First-principles data

When CO neutral loss (Co(SiCl$_{3}$)(CO)$_{3}$⁻ → Co(SiCl$_{3}$)(CO)$_{2}$⁻, gas phase) is calculated with ωB97M-V//ωB97X-D3(BJ) (remark: not checked against measurements; the double hybrid and the other functionals disagree), the ΔE$_{diss}$(0 K) is 1.37 eV.

We ran ωB97M-V//ωB97X-D3(BJ) on the gas-phase dissociation ZnMe(SMe)⁺ → ZnMe⁺ + SMe (remark: not checked against measurements) and found that its ΔE$_{diss}$(0 K) is 2.10 eV.

We ran ωB97M-V//ωB97X-D3(BJ) on loss of Br⁺ from gas-phase CoClBr⁺ leaving neutral CoCl (remark: not checked against measurements) and found that its ΔE$_{diss}$(0 K) is 4.60 eV.

We ran ωB97M-V//ωB97X-D3(BJ) on the gas-phase dissociation AsCl2(NEt2)⁺ → AsCl(NEt2) + Cl⁺ (remark: not checked against measurements; the ion is at best metastable) and found that its ΔE$_{diss}$(0 K) is 8.08 eV.

We ran ωB97M-V//ωB97X-D3(BJ) on the gas-phase dissociation SeH(OEt)⁻ → SeH⁻ + OEt (remark: not checked against measurements; a structure keeps a stray imaginary mode) and found that its ΔE$_{diss}$(0 K) is 0.56 eV.

We ran ωB97M-V//ωB97X-D3(BJ) on the gas-phase dissociation Pt(CO)2(CNMe)⁻ → Pt(CO)2 + CNMe⁻ (as loosely held pieces) (CNMe: methyl isocyanide) (remark: not checked against measurements) and found that its ΔE$_{diss}$(0 K) is 1.99 eV.

We ran ωB97M-V//ωB97X-D3(BJ) on loss of Cl⁺ from gas-phase MoFCl$_{4}$⁺ leaving neutral MoFCl$_{3}$ (remark: not checked against measurements) and found that its ΔE$_{diss}$(0 K) is 5.37 eV.

We ran ωB97M-V//ωB97X-D3(BJ) on the reaction NbI$_{5}$⁺(g, rearranged) → NbI$_{4}$⁺(g) + I(g) (remark: not checked against measurements) and found that its ΔE$_{diss}$(0 K) is 0.28 eV.